DFT results

* indium gallium aluminum oxide In2GaAlO6 in No. 187, -0.5% biaxial strain in the (0001) plane: DFT-PBE elastic strain energy 0.496 meV/atom, mean in-plane normal stress in the tension-positive convention -1.545 GPa
* intermetallic MnHg2Ga2 in No. 69, -3.6% biaxial strain in the (001) plane, other dimensions held: DFT-PBE (remark: not the ground state) total magnetic moment per atom 0.2 μB per atom
* magnesium aluminum titanium oxide MgAl2TiO6 in No. 123: MACE-MPA-0 (machine-learned potential) K_0 192 GPa
* Ge2SSe in No. 166: PET-MAD-S 1.6 (machine-learned potential) (remark: without LO-TO splitting) maximum zone-center phonon frequency (no LO-TO splitting) 185 cm^-1
* magnesium cadmium tungsten selenide Mg2CdWSe6 in No. 44: DFT-PBEsol mean atomic volume 30 Å^3/atom
* Cd3Zn5S8 in P3m1: DFT-r2SCAN cell length a 3.919 Å, length of lattice vector c 26.06 Å, crystal density 4.411 g/cm^3, mean distance to the closest neighbouring atom 2.386 Å, shortest Zn–X distance (X in the first shell) 2.324 Å, first-shell Zn bond distance (max.) 2.380 Å
* intermetallic BaMnPd2 in No. 123, on the lattice of BaMnAu2: DFT-PBE total magnetic moment per atom 1.1 μB per atom
* TaAg3 in Pm-3m, +1.5% uniaxial strain along [111]: LAK density of states within about 0.2 eV of the Fermi energy 1.635 states/eV per atom
* layered LiTiS2 in P-3m1: vdW-DF-cx density of states within about 0.2 eV of the Fermi energy 0.513 states/eV per atom, avg. Fermi velocity v_F 3.701 10⁵ m/s
* HfSi2O6 in C222, +4.5% shear strain between [001] and [100]: HSE06@PBE calculated VBM–CBM gap 6.6 eV
* barium zirconium niobium oxide Ba3ZrNb2O9 in No. 123, on the lattice of Ba3ZrTi2O9: DFT-PBE density of states within about 0.4 eV of the Fermi energy 0.167 states/eV per atom
* indium telluride In2Te5 in No. 87: DFT-PBEsol K_0 20 GPa
* ruthenium lead tantalum oxide RuPb2TaO6 in No. 225, -2% biaxial strain in the (111) plane: PET-OMat-S (machine-learned potential) elastic strain energy 7.512 meV/atom, mean in-plane normal stress in the tension-positive convention -4.688 GPa
* Mo4SeTe7 in No. 156, +1% uniaxial strain along [1-100], other dimensions held: HSE06@PBE calculated minimum direct band gap 1.064 eV
* ZrGeO4 in No. 166: DFT-PBEsol orientationally averaged effective hole mass (harmonic average) 0.947 m₀
* Mg2Cd4ZnS7 in R-3m, +2% biaxial strain in the (0001) plane: RPBE calculated VBM–CBM gap 0.7 eV